| compound | space group | case | method | remark | E_surf [J m-2] |
|---|---|---|---|---|---|
| Ni4YbAs2(001) surface | P4_2/mnm | film 5.5 angstroms in thickness | r2SCAN | - | 1.64 |
| Pd2YMg(110) surface | P4/mmm | film 9.5 angstroms in thickness | PET-OMat-S (machine-learned potential) | - | 0.92 |
| RhTa5(110) surface | P4/mmm | film 6.9 angstroms in thickness | PBEsol | - | 2.76 |
| GaHf4GeC2(11-20) surface | P-6m2 | film 4.9 angstroms in thickness | HISS | doubtful: it includes the strain energy of another functional's geometry | 2.50 |
| AlGaHf(100) surface | P4/nmm | film 7.7 angstroms in thickness | r2SCAN | - | 1.75 |
| InZrSc2(100) surface | I-4m2 | film 4.3 angstroms in thickness | LDA | doubtful: it includes the strain energy of another functional's geometry | 1.50 |
| In5NP4(11-20) surface | R3m | film 4.0 angstroms in thickness | r2SCAN | - | 0.50 |
| Ni2TiNa2S4(010) surface | C2/m | film 5.2 angstroms in thickness | SevenNet-0 (machine-learned potential) | - | 0.55 |
| TiSi2-type TiGe2(110) surface | - | film 8.6 angstroms in thickness | PET-MAD-S 1.6 (machine-learned potential) | - | 1.75 |
| Ag3Au4Pd(100) surface | I4/mmm | film 6.1 angstroms in thickness | vdW-DF-cx | doubtful: it includes the strain energy of another functional's geometry | 1.53 |
| Nb2O3(001) surface | C2/c | film 9.2 angstroms in thickness | PBEsol | - | 1.98 |
| SnSrS2(100) surface | Pmn2_1 | film 6.2 angstroms in thickness | HISS | doubtful: it includes the strain energy of another functional's geometry | 0.81 |
| Al3Pd2Sc3Si(10-10) surface | P-62m | film 6.1 angstroms in thickness | WC | doubtful: it includes the strain energy of another functional's geometry | 1.77 |
| Ag2AuBa4(110) surface | C2/m | film 13.8 angstroms in thickness | HSEsol | doubtful: it includes the strain energy of another functional's geometry | 0.51 |
| Mo3Ta3C4(110) surface | P4mm | film 6.6 angstroms in thickness | PET-OMat-S (machine-learned potential) | - | 1.56 |
| CuAuNi2(110) surface | P4mm | film 3.8 angstroms in thickness | BEEF-vdW | doubtful: it includes the strain energy of another functional's geometry | 1.40 |
| Hf3Sc2N4(10-11) surface | P-3m1 | film 10.8 angstroms in thickness | PBEsol | - | 2.40 |
| CaPtSn | P-62m | (10-10) surface, 6.4 Å film | SG4 | doubtful: it includes the strain energy of another functional's geometry | 1.03 |
| SnZrScC(11-20) surface | P6_3mc | film 8.3 angstroms in thickness | PBEsol | - | 2.00 |
| Zn6NiIrBa2(11-20) surface | R-3m | film 13.2 angstroms in thickness | r2SCAN+rVV10 | - | 1.15 |
| Ni2Sc3Mg(110) surface | P4/mmm | film 4.4 angstroms in thickness | PBEsol | - | 1.21 |
| BiSc2O(100) surface | P4/nmm | film 10.5 angstroms in thickness | HSEsol | doubtful: it includes the strain energy of another functional's geometry | 1.06 |
| Hf5CoZn4 | P4/mmm | (110) surface, 4.6 Å film | HSE06 | doubtful: it includes the strain energy of another functional's geometry | 1.85 |
| AlMn2Ti(110) surface | Fm-3m | film 8.3 angstroms in thickness | r2SCAN | doubtful | 1.83 |
| Cu6Pt(101) surface | I4/mmm | film 8.0 angstroms in thickness | r2SCAN | - | 1.89 |
| Cu2Co3(10-11) surface | R-3m | film 6.4 angstroms in thickness | PBEsol | - | 2.51 |
| ZrF4 | P21/c | (001) surface, 3.8 Å film | r2SCAN | - | 0.60 |
| Cu4Ca2SiGe(10-10) surface | P-3m1 | film 7.1 angstroms in thickness | PET-OMAD-S (machine-learned potential) | - | 1.33 |
| Mn2NiAl3 | P4/mmm | (101) surface, 8.0 Å film | HSE06 | doubtful: it includes the strain energy of another functional's geometry | 1.58 |
| Sr2Fe2OSe2F2 | I4/mmm | (100) surface, 4.0 Å film | PBEsol | - | 0.58 |
| In2Pd4La(101) surface | I4/mmm | film 13.1 angstroms in thickness | r2SCAN+SOC | - | 1.10 |
| Pt2Nb(110) surface | I4/mmm | film 4.8 angstroms in thickness | HSE06 | doubtful: it includes the strain energy of another functional's geometry | 1.87 |